formula, case, method, minimum S-Ni internuclear distance [Å], minimum S-Al internuclear distance [Å], net Bader charge of the S solute atom [e], normal expansion relative to the clean grain boundary [Å]
Σ5 (210)[001] symmetric tilt GB in CsCl-type NiAl with S on Ni sites, 1.36 solute atoms per nm², r²SCAN, 2.14, 2.36, -1.48, 0.08